Calculated properties

## dissociative attachment (e + BeF → Be + F⁻, gas phase)
B2GP-PLYP-D3(BJ)//ωB97X-D3(BJ) results
remark: not checked against measurements
reaction threshold energy from thermochemistry at 0 K: 2.52 eV

## dangling bond on a silicon atom with two Si and one O nearest neighbors, in the vicinity of the Al2O3/Si(001) interface, 0.6 Å into the Si from interface 1, the upper (001) face of Si against Al2O3, total charge 0, reaction: Si• + H2O → Si-OH + H
r2SCAN results
remark: one path at one site in one model; the released atom ends up bonded, not free; an end point may not be fully relaxed; more than one step, with one saddle converged; not checked against measurements
ΔE_TS vs. DB⁰ + H2O(g): 0.07 eV

## gas-phase dissociative ionization e⁻ + AlH(NMe2)2 → AlH(NMe2) + NMe2⁺ + 2 e⁻
B2GP-PLYP-D3(BJ)//ωB97X-D3(BJ) results
remark: not checked against measurements; a ground state's spin is unsure; the ion is taken intact, though it has a lower isomer
reaction threshold energy from thermochemistry at 0 K: 12.71 eV

## gas-phase dissociative ionization e⁻ + ZrCl(OMe)2 → ZrCl(OMe)⁺ + OCH3 + 2 e⁻
PBE0-D3(BJ)//ωB97X-D3(BJ) results
remark: not checked against measurements
reaction threshold energy from thermochemistry at 0 K: 11.46 eV